Simulation summary

1. AcI2F (R3m, no. 160): r²SCAN+rVV10 hole mass (in the ab plane) 1.7 m_e, hole mass (along c) 1.9 m_e
2. GdOS (Cmce, no. 64): DFT (r2SCAN) mean Bader charge (Gd) 2.08 e, mean Bader charge (O) -1.37 e, mean Bader charge (S) -0.71 e
3. NaPuO4 (P21/c, no. 14): DFT (r2SCAN) volume 14.5 Å³/atom
4. RbDy2CuS4 (Cmcm): hybrid DFT (HSE06) (remark: 4f levels left out) computed least direct gap 2.11 eV
5. La2NSeF (C2/m, no. 12): DFT (r2SCAN) formation energy -2.71 eV/atom
6. Y2Ir3AuSi4 (P-4m2, no. 115): DFT (r2SCAN) formation energy -0.96 eV/atom
7. Ti2NiPdGe2 (Pm, no. 6): DFT (r2SCAN) energy above hull 48 meV/atom, cohesive energy 5.01 eV/atom, density 7.01 g/cm³
8. IrPt2Ge4 (C2/m, no. 12): DFT (r2SCAN) elastic constant (C46) 21.5 GPa
9. C12H2F8N2 (P21/c, no. 14): r²SCAN+rVV10 hole mass (along c) 14 m_e, hole mass (along b) 14 m_e
10. Ba6Ir5O16 (Cmce, no. 64): hybrid DFT (HSE06) computed least direct gap 0.36 eV
11. GaHfF5 (C2/c, no. 15): DFT (r2SCAN) density 4.68 g/cm³
12. ZrFe4Au (F-43m, no. 216): DFT (r2SCAN) mean Bader basin volume (Zr) 13.3 Å³, mean Bader basin volume (Fe) 12.7 Å³, mean Bader basin volume (Au) 20.8 Å³
13. Nb2Mn3Ir (C2/m, no. 12): DFT (r2SCAN) resistivity times mean free path along worst axis 23.9 ×10⁻¹⁶ Ω m²
14. Lu5NiPb3 (P63/mcm, no. 193): DFT (r2SCAN) interband ε2 (3 eV) 14, interband ε2 (5 eV) 8.3
15. Zr3Ti3Ge2Si (P-62m): DFT (r2SCAN) bulk modulus 139 GPa
16. Rb4La3YS8 (R-3m, no. 166): r²SCAN+rVV10 field gradient Vzz (La) 6.76 ×10²¹ V/m², field gradient's asymmetry (La) 0.23, quadrupole coupling size (La) 33.7 MHz, highest NQR line (La) 7.18 MHz, field gradient Vzz (Y) 2.06 ×10²¹ V/m², field gradient's asymmetry (Y) 0.00